According to r²SCAN+rVV10, rocksalt MgO with 4 Mg replaced by Be in a supercell of 16 formula units (single SQS, zero stress, space group P1) (remark: not checked against measurements) has a CN_eff(Mg) of 5.8, a largest Mg displacement magnitude u_max from ideal positions of 0.25 Å and a largest O displacement magnitude u_max from ideal positions of 0.30 Å.